First-principles data

Within r²SCAN, Li2RhF6 (space group P4_2/mnm, tetragonal) is found to have a nearest neighbours (Rh–F) of 1.90 Å and a nearest neighbours (Li–F) of 1.98 Å.